Calculated properties

r2SCAN predicts that the coincidence interface of Si-terminated CoSi2(111) with N-terminated wurtzite AlN(000-1) (matched at 9:13 surface cells, rotated by 13.9°, AlN strained by 0.7% and 0.7%) (remark: an idealized interface) has a shortest Co–Al interatomic distance across the interface of 2.85 Å, a shortest Co–N interatomic distance across the interface of 2.10 Å, a shortest Si–Al interatomic distance across the interface of 2.71 Å and a shortest Si–N interatomic distance across the interface of 1.81 Å.